Computed values

compound; space group; system; method; remark; formation enthalpy [eV/atom]; lab value
Pd2Ni2AuIn5; Pm; -; PBEsol; -; -0.29; -
TaNbW2As8; Cm; -; SCAN; doubtful: it includes the strain energy of another functional's geometry; -0.29; -
Ge3Si3N8; Imm2; -; PBEsol; doubtful: it includes the strain energy of another functional's geometry; -0.63; -
Ni6Ge2P; P-62m; -; MACE-MPA-0 (machine-learned potential); -; -0.40; -
K2BiPb3; R-3m; -; PET-OMat-S (machine-learned potential); -; -0.24; -
Cd4Ca4As3PCl4; P-6m2; -; PBE; -; -1.07; -
polar orthorhombic HfO2; Pca2_1; -; SevenNet-l3i5 (machine-learned potential); -; -3.53; HfO2 (phase not stated): formation enthalpy -271.5 kcal/mol (298 K)
VMo2ReS8; -; two-dimensional crystal; PET-OMat-S (machine-learned potential); -; -0.84; -
Ga4AlP5; Imm2; -; r2SCAN; doubtful: it includes the strain energy of another functional's geometry; -0.56; -
NiSb2; Pnnm; -; PBEsol; doubtful: it includes the strain energy of another functional's geometry; -0.23; formation enthalpy -74.1 kJ/mol (ε)
K2TeO3; P-3; -; MS2; doubtful: it includes the strain energy of another functional's geometry; -1.64; -
Sn3Si2GeO12; P2; -; optB88-vdW; doubtful: it includes the strain energy of another functional's geometry; -1.79; -
GeSSe; P3m1; sheet, 1 layer; r2SCAN; doubtful: it includes the strain energy of another functional's geometry; -0.17; -
TiS2; P-3m1; two-dimensional crystal, number of layers: 1; PBE+D3(BJ); -; -1.32; -
HfTiC2; P4/mmm; -; PBE; doubtful: it includes the strain energy of another functional's geometry; -0.93; -
ordered Sb2Te1.5Se1.5; Cm; -; LDA; -; -0.18; -